Computed values

cubic copper (Cu) (space group Fm-3m), (111) cleavage with In replacing Cu atoms at the fracture plane, 18.09 In per nm² or 1 per primitive cell of the plane, neutral cell, cut between atomic planes 2.06 Å apart | RPBE on rescaled r2SCAN geometries (remark: not checked against measurements) | relaxed work of separation (both faces together): 0.763 J/m²